AuFeZr2F11 (C2/m) | PBE+U | volume: 15.8 Å³ per atom
Ti$_{2}$TaVO$_{8}$ (Pmm2) | PBEsol | volume: 17.1 Å³ per atom